First-principles data

formula & system & theory & remark & result \\
\hline
reaction Ru(CH2CHCHCH2)(PhEt)* → Ru(CH2CHCHCH)(PhEt)* + H* on Ru(10-15) & PhEt: ethylbenzene & harmonic transition-state theory on rev-vdW-DF2 & this method missed its lab check on barriers; an adsorbate's ring lies on the surface, and has nearly left its metal & log10 of the reverse rate constant in s⁻¹ at 300 °C, per site at unit coverages -6.6 \\
reaction TaH2Cp2* → TaH2(Cp)* + (Cp)* on N-terminated ε-TaN(10-11) & - & harmonic transition-state theory on r2SCAN+rVV10//rev-vdW-DF2 & the same calculation in rev-vdW-DF2 missed its lab check on barriers & log10 of the reverse rate constant in s⁻¹ at 300 °C, per site at unit coverages -3.2 \\
the reaction SiCl4* → SiCl3* + Cl* on Ru/Si-terminated CsCl-type RuSi(110) precovered with 14.4 Si per nm² & 0.97 nm² cell & harmonic transition-state theory on r2SCAN+rVV10//rev-vdW-DF2 & the same calculation in rev-vdW-DF2 missed its lab check on clean surfaces' barriers; the surface itself rearranges; DFT didn't follow the whole path & log10 of the reverse rate constant in s⁻¹ at 300 °C, per site at unit coverages -2.3 \\
the reaction SiI3OCH3* → SiI2OCH3* + I* on Si-terminated NbSi2(10-12) & - & harmonic transition-state theory on RPBE//rev-vdW-DF2 & further bonds break past the saddle & log10 of the reverse rate constant in s⁻¹ at 300 °C, per site at unit coverages 0.2; log10 of the reactive uptake coefficient per gas-surface collision at T = 300 °C -10.2 \\
the reaction W(C6H6)2* → W(cyclo[CCHCHCHCHCH])(C6H6)* + H* on W(110) & - & harmonic transition-state theory on RPBE//rev-vdW-DF2 & an adsorbate's ring lies on the surface, and has nearly left its metal & log10 of the reverse rate constant in s⁻¹ at 300 °C, per site at unit coverages -24.4 \\
reaction Al(EtCp)I* → AlI* + (EtCp)* on Al-terminated NiAl(100) & - & harmonic transition-state theory on optB88-vdW//rev-vdW-DF2 & the same calculation in rev-vdW-DF2 missed its lab check on barriers; the barrier may be far too high, as the path may not begin at the reactant's lowest pose & log10 of the reverse rate constant in s⁻¹ at 300 °C, per site at unit coverages 0.4 \\
the reaction [CH3][N]1[SiH]2[N]([CH3])[C]12[CH3]* → cyclo[C(CH3)(NCH3)N(CH3)SiH]* on Ni/Si-terminated NiSi(010) (axes b < a < c) & - & harmonic transition-state theory on optB88-vdW//rev-vdW-DF2 & the same calculation in rev-vdW-DF2 missed its lab check on barriers; it probably has a faster way to split; further bonds break past the saddle & 300 °C reverse rate constant, log10(k/s⁻¹) 13.1; log10 of the reactive uptake coefficient per gas-surface collision at T = 300 °C 0.0 \\
reaction IrCp(CO)2* → IrCp(CO)* + CO* on Ir(211) & - & harmonic transition-state theory on rev-vdW-DF2 & this method missed its lab check on barriers; an adsorbate's ring lies on the surface, and has nearly left its metal; it probably has a faster way to split & log10 of the reverse rate constant in s⁻¹ at 300 °C, per site at unit coverages 6.1 \\
Si₃H₈* → SiH₃SiHSiH₃* + H* step on a CoSi(100) slab with Co/Si termination and 3.2 Me-amd per nm² already adsorbed & 1.56 nm² cell, Me-amd: N,N'-dimethylacetamidinate & harmonic transition-state theory on r2SCAN+rVV10//rev-vdW-DF2 & the same calculation in rev-vdW-DF2 missed its lab check on clean surfaces' barriers; the layer rearranges into a lower form than its reference; the layer has a lower arrangement that the search missed; the barrier may be far too high, as the path may not begin at the reactant's lowest pose; the slab's lower magnetic state isn't used & log10 of the reverse rate constant in s⁻¹ at 300 °C, per site at unit coverages 8.4 \\
fragmentation of surface-bound Mo(NH₃)P into surface-bound MoP and NH₃ on the (001) face of beta-Mo₂N terminated by molybdenum and nitrogen & - & harmonic transition-state theory on RPBE//rev-vdW-DF2 & the program warned about an electronic state & log10 of the reverse rate constant in s⁻¹ at 300 °C, per site at unit coverages 7.4 \\
Ti(C₆H₆)₂* fragmentation step giving Ti(C₆H₆)* + C₆H₆* on a Ti₅Si₃(0001) slab with an Si/Ti mixed termination & - & harmonic transition-state theory on rev-vdW-DF2 & this method missed its lab check on barriers; the program warned about an electronic state & log10 of the reverse rate constant in s⁻¹ at 300 °C, per site at unit coverages -7.0 \\
CH₃CCHCCH₃* → CH₃CCHCCH₂* + H* on Al/Cu-terminated θ-CuAl₂(101) & - & harmonic transition-state theory on optB88-vdW//rev-vdW-DF2 & the same calculation in rev-vdW-DF2 missed its lab check on barriers & log10 of the reverse rate constant in s⁻¹ at 300 °C, per site at unit coverages 5.4 \\
SiBr₃Cl* dissociation to SiBr₃* + Cl* over Si-terminated HfSi(210) (lattice constants b < c < a) & - & harmonic transition-state theory on RPBE//rev-vdW-DF2 & the path may rise further; only an estimate, as no saddle converged; further bonds break past the saddle & log10 of the reverse rate constant in s⁻¹ at 300 °C, per site at unit coverages -6.7; log10 of the reactive uptake coefficient per gas-surface collision at T = 300 °C -6.4 \\
Si₂H₆* → 2 SiH₃* over Si-terminated tetragonal MoSi₂(112) bearing 6.5 Br atoms/nm² & lateral cell area: 1.24 nm² & harmonic transition-state theory on RPBE//rev-vdW-DF2 & the surface itself rearranges; the layer rearranges into a higher form than its reference, and a lower one may exist; the layer has a lower arrangement that the search missed; DFT didn't follow the whole path & log10 of the reverse rate constant in s⁻¹ at 300 °C, per site at unit coverages -2.2 \\
SiI₂CH₂CHCH₂* fragmentation step giving CH₂CHCH₂* + SiI₂* on a CoSi₂(110) slab with an Co/Si mixed termination & - & harmonic transition-state theory on rev-vdW-DF2 & this method missed its lab check on barriers; an adsorbate has partly split; no saddle, and the path may rise further & log10 of the reverse rate constant in s⁻¹ at 300 °C, per site at unit coverages 7.2 \\
the reaction Si2H6* → 2 SiH3* on Si-terminated PtSi(011) (axes b < a < c) precovered with 15.8 Si per nm² & 1.58 nm² cell & harmonic transition-state theory on r2SCAN+rVV10//rev-vdW-DF2 & the same calculation in rev-vdW-DF2 missed its lab check on clean surfaces' barriers; the surface itself rearranges; the layer rearranges into a lower form than its reference; the search may have missed a lower arrangement of the layer & log10 of the reverse rate constant in s⁻¹ at 300 °C, per site at unit coverages -9.7 \\
reaction Ni(iPr-dad)2* + O* → Ni(CH3CH(CH3)NCHCHNC(CH3)CH3)(iPr-dad)* + OH* on Ni(111) & iPr-dad: 1,4-diisopropyl-1,4-diazabutadiene & harmonic transition-state theory on optB88-vdW//rev-vdW-DF2 & the same calculation in rev-vdW-DF2 missed its lab check on barriers; close to its periodic image, so may depend on the cell's size & log10 of the reverse rate constant in s⁻¹ at 300 °C, per site at unit coverages -2.3 \\
reaction Al(EtCp)(CH3)2* → Al(CH3)2* + (EtCp)* on Al/Ru-terminated RuAl(110) & - & harmonic transition-state theory on rev-vdW-DF2 & this method missed its lab check on barriers; further bonds break past the saddle & log10 of the reverse rate constant in s⁻¹ at 300 °C, per site at unit coverages 8.5; log10 of the reactive uptake coefficient per gas-surface collision at T = 300 °C 0.0 \\
H₂O₂* dissociation to 2 OH* on the Mo(110) surface covered with 3.6 PF₃ per nm² & lateral cell area: 1.12 nm² & harmonic transition-state theory on r2SCAN+rVV10//rev-vdW-DF2 & the same calculation in rev-vdW-DF2 missed its lab check on clean surfaces' barriers; a lower path, on which other bonds change too, may exist; no saddle, as the path falls straight to the products; may be too fast, as any rise to the separated fragments isn't counted; a reactant or product has no intact minimum & log10 of the reverse rate constant in s⁻¹ at 300 °C, per site at unit coverages -37.4 \\
surface reaction SiH₃CH₃* → CH₃* + SiH₃* over Si-terminated C54-phase TiSi₂(111) pre-covered by 8.8 Si atoms per square nanometre & lateral cell area: 1.36 nm² & harmonic transition-state theory on RPBE//rev-vdW-DF2 & - & log10 of the reverse rate constant in s⁻¹ at 300 °C, per site at unit coverages -8.5; log10 of the reactive uptake coefficient per gas-surface collision at T = 300 °C -20.9 \\
bond scission of adsorbed Ni(PF₃)₂ that gives Ni(PF₃)* and PF₃* on the Al-terminated (101̄1) surface of Ni₂Al₃ & - & harmonic transition-state theory on RPBE//rev-vdW-DF2 & an adsorbate has partly split & log10 of the reverse rate constant in s⁻¹ at 300 °C, per site at unit coverages -0.5 \\
decomposition of surface-bound SiH₃Cl to surface-bound SiH₂Cl and H on Si-terminated IrSi(011) (b < a < c) bearing an Cl precoverage of 8.9 per nm² & lateral cell area: 1.57 nm² & harmonic transition-state theory on optB88-vdW//rev-vdW-DF2 & the same calculation in rev-vdW-DF2 missed its lab check on clean surfaces' barriers; the layer rearranges into a higher form than its reference, and a lower one may exist; the saddle has no imaginary mode on a rigid slab; DFT didn't follow the whole path & log10 of the reverse rate constant in s⁻¹ at 300 °C, per site at unit coverages 1.1 \\
reaction Al(CH3CH(CH2)CH3)2* → Al(CH3CH(CH2)CH3)* + CH3CH(CH2)CH3* on Al-terminated D023-ZrAl3(110) & - & harmonic transition-state theory on optB88-vdW//rev-vdW-DF2 & the same calculation in rev-vdW-DF2 missed its lab check on barriers; no saddle, as the path falls straight to the products & log10 of the reverse rate constant in s⁻¹ at 300 °C, per site at unit coverages 11.6 \\
AlH(CH₃)₂* → Al(CH₃)₂* + H* on Cl-precovered Al/Rh-terminated RhAl(110) (5.9 Cl/nm²) & lateral cell area: 1.01 nm² & harmonic transition-state theory on optB88-vdW//rev-vdW-DF2 & the same calculation in rev-vdW-DF2 missed its lab check on clean surfaces' barriers; the layer rearranges into a higher form than its reference, and a lower one may exist & log10 of the reverse rate constant in s⁻¹ at 300 °C, per site at unit coverages 12.7; log10 of the reactive sticking probability at 300 °C, assuming no blocking by the layer 0.0 \\
the reaction HCOOH* → COOH* + H* on Rh(111) precovered with 1.9 (Cp) per nm² & 1.57 nm² cell & harmonic transition-state theory on rev-vdW-DF2 & this method missed its lab check on clean surfaces' barriers & log10 of the reverse rate constant in s⁻¹ at 300 °C, per site at unit coverages 2.7 \\
the reaction Mo(OH)Cl4* + H* → MoCl4* + H2O* on Si-terminated Mo5Si3(110) & - & harmonic transition-state theory on r2SCAN+rVV10//rev-vdW-DF2 & the same calculation in rev-vdW-DF2 missed its lab check on barriers; a bond is so stretched that an adsorbate may be little more than its pieces; the barrier may be far too high, as the path may not begin at the reactant's lowest pose; only an estimate, as no saddle converged; further bonds break past the saddle & log10 of the reverse rate constant in s⁻¹ at 300 °C, per site at unit coverages 2.5 \\